{"formula": "a-InGaZnO₄ obtained at a quenching rate of 270 K ps⁻¹", "case": "Ga atom (bonded to 4 O; 3.91 Å from the defect) at an O vacancy holding two H (charge +2; as one H on metal and a hydroxyl; the missing O was bonded to 2 Ga and 1 Zn; nearest metals Ga at 1.8 Å, Zn at 1.9 Å, Ga at 2.4 Å, In at 2.8 Å and Zn at 3.6 Å)", "xc": "r²SCAN", "remark": "not checked against measurements; a learned potential made the glass; includes a lasting rearrangement of the glass; without the cell's charged background, about 0.2 eV higher per unit of positive charge; with the core hole its sign may differ", "initial-state Ga 1s core-level shift (CLS) from the mean Ga binding energy in the defect-free film [eV]": 0.62, "Ga 1s binding energy shift in the initial-state approximation, relative to the same atom without the defect [eV]": -0.05}